| Crystal | Space group | Case | Functional | Remark | Result |
|---|---|---|---|---|---|
| T-phase NbAgO₃ | - | (001) biaxial strain, ε = -2% | PBEsol | - | (001) out-of-plane strain 1.022 % |
| In5PAs4 | I-4 | +1% biaxial strain in the (001) plane | SevenNet-0 (machine-learned potential) | - | lowest optical phonon frequency at Γ (imaginary shown as negative) 58.88 cm^-1 |
| cobalt nickel telluride (Co₃NiTe₄) | P2/m | - | PBE | - | crystallographic density Dx 8.692 g/cm3; average distance from each atom to its closest neighbor 2.614 angstrom; unit-cell edge length a 5.287 angstrom; lattice constant b 3.948 angstrom; unit-cell parameter c 6.827 angstrom; cell angle beta (conventional cell) 90.08 ° |
| tungsten germanide (WGe₂) | I4/mmm | under 4.5 GPa pressure | PBEsol | without LO-TO splitting | highest phonon wavenumber at q = 0 (without LO–TO splitting) 278 cm^-1 |